Simulation summary

At the ωB97X-D3(BJ) level, gaseous Ti(GeH3)(NMe2)3⁻ (doublet, anion of: tris(dimethylamido)(germyl)titanium) shows a max. bond angle N-Ti-N of 112 deg.